Computed values

According to DFT-PBE, V2SiN2S2 [P-6m2] (remark: doubtful) has a Hill shear modulus of 119.2 GPa, an E_VRH of 294.3 GPa, a second-order elastic constant C11 of 354.0 GPa, a second-order elastic constant C12 of 157.2 GPa, a second-order elastic constant C13 of 68.14 GPa and a second-order elastic constant C33 of 369.2 GPa.